Calculated properties

According to ωB97X-V, the gas-phase oxidative addition Ru(PhEt) + Cl2 → Ru(PhEt)Cl2 (PhEt: ethylbenzene) has a net charge on the Ru atom in reactant 1 by Hirshfeld partitioning of 0.20 e.